Simulation summary

Within r²SCAN, tetragonal zirconium trialuminide is found to have a states at the Fermi level per eV per atom of its element (Zr 4d) of 0.55 and a states at the Fermi level per eV per atom of its element (Al 3p) of 0.10.

Ac1 O7 Rb2 Ta2 (I4/mmm, no. 139) was studied in r²SCAN, where its states at the Fermi level per eV per atom of its element (Ac 6d) equals 0.039, its states at the Fermi level per eV per atom of its element (Ac 5f) equals 0.029, its states at the Fermi level per eV per atom of its element (Ta 5d) equals 0.41 and its states at the Fermi level per eV per atom of its element (O 2p) equals 0.022.

rhombohedral Cr2Se3 (R-3) was studied in r²SCAN, where its states at the Fermi level per eV per atom of its element (Cr 3d) equals 0.019 and its states at the Fermi level per eV per atom of its element (Se 4p) equals 0.037.

Within r²SCAN, KCd2Zn2P3 (R-3m) is found to have a states at the Fermi level per eV per atom of its element (Cd 4d) of 0.003, a states at the Fermi level per eV per atom of its element (Zn 3d) of 0.001 and a states at the Fermi level per eV per atom of its element (P 3p) of 0.033.

Within r²SCAN, Ag2 Sr1 Zn1 (Pnma, no. 62) is found to have a states at the Fermi level per eV per atom of its element (Sr 4d) of 0.68, a states at the Fermi level per eV per atom of its element (Ag 4d) of 0.033 and a states at the Fermi level per eV per atom of its element (Zn 3d) of 0.006.

As1 Au3 Ba1 (I4mm, no. 107) was studied in r²SCAN, where its states at the Fermi level per eV per atom of its element (Ba 5d) equals 0.45, its states at the Fermi level per eV per atom of its element (Au 5d) equals 0.063, its states at the Fermi level per eV per atom of its element (As 4s) equals 0.051 and its states at the Fermi level per eV per atom of its element (As 4p) equals 0.35.

TaNb2Si6 (C222) was studied in r²SCAN, where its states at the Fermi level per eV per atom of its element (Ta 5d) equals 0.67, its states at the Fermi level per eV per atom of its element (Nb 4d) equals 0.72 and its states at the Fermi level per eV per atom of its element (Si 3p) equals 0.11.

Within r2SCAN+rVV10, KAg2HfCl8 (P-1) is found to have a states at the Fermi level per eV per atom of its element (Ag 4d) of 0.28, a states at the Fermi level per eV per atom of its element (Hf 5d) of 0.007 and a states at the Fermi level per eV per atom of its element (Cl 3p) of 0.13.

As1 Ni1 Y2 (Amm2, no. 38) was studied in r²SCAN, where its states at the Fermi level per eV per atom of its element (Y 4d) equals 0.67, its states at the Fermi level per eV per atom of its element (Ni 3d) equals 0.33, its states at the Fermi level per eV per atom of its element (As 4s) equals 0.007 and its states at the Fermi level per eV per atom of its element (As 4p) equals 0.080.

Within r²SCAN, B1 Ba1 Ge1 Ir2 (I4mm, no. 107) is found to have a states at the Fermi level per eV per atom of its element (Ba 5d) of 0.66, a states at the Fermi level per eV per atom of its element (Ir 5d) of 0.51, a states at the Fermi level per eV per atom of its element (Ge 4s) of 0.014, a states at the Fermi level per eV per atom of its element (Ge 4p) of 0.41 and a states at the Fermi level per eV per atom of its element (B 2p) of 0.27.

Pt1 Y1 Zn11 (C2/m, no. 12) was studied in r²SCAN, where its states at the Fermi level per eV per atom of its element (Y 4d) equals 1.06, its states at the Fermi level per eV per atom of its element (Pt 5d) equals 0.30 and its states at the Fermi level per eV per atom of its element (Zn 3d) equals 0.009.

Mg1 Nd2 Ni2 (P4/mbm, no. 127) was studied in r²SCAN, where its states at the Fermi level per eV per atom of its element (Nd 5d) equals 0.93 and its states at the Fermi level per eV per atom of its element (Ni 3d) equals 0.40.

Ga5 Mo2 (P4/mbm, no. 127) was studied in r²SCAN, where its states at the Fermi level per eV per atom of its element (Mo 4d) equals 1.13, its states at the Fermi level per eV per atom of its element (Ga 4s) equals 0.020 and its states at the Fermi level per eV per atom of its element (Ga 4p) equals 0.15.

Within r²SCAN, CaLa5Pt6 (Immm) is found to have a states at the Fermi level per eV per atom of its element (Ca 3d) of 0.22, a states at the Fermi level per eV per atom of its element (La 5d) of 0.61, a states at the Fermi level per eV per atom of its element (La 4f) of 0.078 and a states at the Fermi level per eV per atom of its element (Pt 5d) of 0.17.

Al1 Ba1 Si2 (Pnma, no. 62) was studied in r²SCAN, where its states at the Fermi level per eV per atom of its element (Ba 5d) equals 0.19, its states at the Fermi level per eV per atom of its element (Al 3p) equals 0.051 and its states at the Fermi level per eV per atom of its element (Si 3p) equals 0.20.

Within r2SCAN+rVV10, La1 Pt1 Sb1 (P6$_{3}$/mmc, no. 194) is found to have a states at the Fermi level per eV per atom of its element (La 5d) of 0.47, a states at the Fermi level per eV per atom of its element (La 4f) of 0.036, a states at the Fermi level per eV per atom of its element (Pt 5d) of 0.054, a states at the Fermi level per eV per atom of its element (Sb 5s) of 0.005 and a states at the Fermi level per eV per atom of its element (Sb 5p) of 0.082.

Within r²SCAN, C1 Nb3 Ni3 (Fd$\bar{3}$m, no. 227) is found to have a states at the Fermi level per eV per atom of its element (Nb 4d) of 1.02, a states at the Fermi level per eV per atom of its element (Ni 3d) of 0.82 and a states at the Fermi level per eV per atom of its element (C 2p) of 0.11.

Al1 C2 Hf4 (Cmcm, no. 63) was studied in r²SCAN, where its states at the Fermi level per eV per atom of its element (Hf 5d) equals 0.55, its states at the Fermi level per eV per atom of its element (Al 3p) equals 0.17 and its states at the Fermi level per eV per atom of its element (C 2p) equals 0.10.

Within r²SCAN, N4 Nb2 Y1 (Cmcm, no. 63) is found to have a states at the Fermi level per eV per atom of its element (Y 4d) of 0.024, a states at the Fermi level per eV per atom of its element (Nb 4d) of 0.44 and a states at the Fermi level per eV per atom of its element (N 2p) of 0.070.

Within r²SCAN, Mo2 Nb1 W1 (F$\bar{4}$3m, no. 216) is found to have a states at the Fermi level per eV per atom of its element (Nb 4d) of 0.28, a states at the Fermi level per eV per atom of its element (W 5d) of 0.41 and a states at the Fermi level per eV per atom of its element (Mo 4d) of 0.44.

Ba1 P2 Pd4 Sn1 (P4/mmm, no. 123) was studied in r²SCAN, where its states at the Fermi level per eV per atom of its element (Ba 5d) equals 0.33, its states at the Fermi level per eV per atom of its element (Pd 4d) equals 0.48, its states at the Fermi level per eV per atom of its element (Sn 5s) equals 0.11, its states at the Fermi level per eV per atom of its element (Sn 5p) equals 0.51 and its states at the Fermi level per eV per atom of its element (P 3p) equals 0.71.

Ga2 In2 Mg5 Pd1 (P4/mbm, no. 127) was studied in r²SCAN, where its states at the Fermi level per eV per atom of its element (Pd 4d) equals 0.11, its states at the Fermi level per eV per atom of its element (In 5s) equals 0.10, its states at the Fermi level per eV per atom of its element (In 5p) equals 0.44, its states at the Fermi level per eV per atom of its element (Ga 4s) equals 0.094 and its states at the Fermi level per eV per atom of its element (Ga 4p) equals 0.48.

Within r²SCAN, Mg2 Pd4 Sb1 Sn1 (R$\bar{3}$m, no. 166) is found to have a states at the Fermi level per eV per atom of its element (Pd 4d) of 0.22, a states at the Fermi level per eV per atom of its element (Sn 5s) of 0.10, a states at the Fermi level per eV per atom of its element (Sn 5p) of 0.59, a states at the Fermi level per eV per atom of its element (Sb 5s) of 0.12 and a states at the Fermi level per eV per atom of its element (Sb 5p) of 0.45.

Within r²SCAN, Ga6 Sn2 Zn1 (C2/m, no. 12) is found to have a states at the Fermi level per eV per atom of its element (Zn 3d) of 0.020, a states at the Fermi level per eV per atom of its element (Ga 4s) of 0.12, a states at the Fermi level per eV per atom of its element (Ga 4p) of 0.30, a states at the Fermi level per eV per atom of its element (Sn 5s) of 0.097 and a states at the Fermi level per eV per atom of its element (Sn 5p) of 0.35.

Within r²SCAN, Nb1 Sb2 Si2 Ta1 (P4mm, no. 99) is found to have a states at the Fermi level per eV per atom of its element (Ta 5d) of 0.32, a states at the Fermi level per eV per atom of its element (Nb 4d) of 0.38, a states at the Fermi level per eV per atom of its element (Si 3p) of 0.039, a states at the Fermi level per eV per atom of its element (Sb 5s) of 0.013 and a states at the Fermi level per eV per atom of its element (Sb 5p) of 0.078.

Within r²SCAN, Ga1 Li2 Mg3 Pt2 (P$\bar{4}$m2, no. 115) is found to have a states at the Fermi level per eV per atom of its element (Pt 5d) of 0.21, a states at the Fermi level per eV per atom of its element (Ga 4s) of 0.066 and a states at the Fermi level per eV per atom of its element (Ga 4p) of 0.73.

Within r²SCAN, Nb9PdAs7 (P-6) is found to have a states at the Fermi level per eV per atom of its element (Nb 4d) of 0.67, a states at the Fermi level per eV per atom of its element (Pd 4d) of 0.29, a states at the Fermi level per eV per atom of its element (As 4s) of 0.012 and a states at the Fermi level per eV per atom of its element (As 4p) of 0.085.

Within r2SCAN+rVV10, Mn2 Se6 V1 (C2/m, no. 12) is found to have a states at the Fermi level per eV per atom of its element (Mn 3d) of 0.096, a states at the Fermi level per eV per atom of its element (V 3d) of 1.17 and a states at the Fermi level per eV per atom of its element (Se 4p) of 0.27.

Co1 Rh2 Sb1 (I4/mmm, no. 139) was studied in r²SCAN, where its states at the Fermi level per eV per atom of its element (Rh 4d) equals 0.28, its states at the Fermi level per eV per atom of its element (Co 3d) equals 0.31, its states at the Fermi level per eV per atom of its element (Sb 5s) equals 0.022 and its states at the Fermi level per eV per atom of its element (Sb 5p) equals 0.17.

Ti3 Zr1 (Pmm2, no. 25) was studied in r²SCAN, where its states at the Fermi level per eV per atom of its element (Zr 4d) equals 0.62 and its states at the Fermi level per eV per atom of its element (Ti 3d) equals 0.85.

Within r²SCAN, Ba2 In3 Pd5 (Ibam, no. 72) is found to have a states at the Fermi level per eV per atom of its element (Ba 5d) of 0.35, a states at the Fermi level per eV per atom of its element (Pd 4d) of 0.23, a states at the Fermi level per eV per atom of its element (In 5s) of 0.077 and a states at the Fermi level per eV per atom of its element (In 5p) of 0.58.

Within r²SCAN, Nb1 Ru2 Y2 (Immm, no. 71) is found to have a states at the Fermi level per eV per atom of its element (Y 4d) of 0.58, a states at the Fermi level per eV per atom of its element (Nb 4d) of 1.00 and a states at the Fermi level per eV per atom of its element (Ru 4d) of 0.53.